First-principles data

Q: What does DFT-r2SCAN give for Y3LaO6 [No. 206]?
A: The wavenumber ν̃ of the most intense IR line is 352 cm^-1, the absolute infrared intensity of the most intense band is 3924 km/mol, the summed IR intensity ΣI_IR is 8585 km/mol and the maximum polar-mode LO frequency ωLO is 605 cm^-1.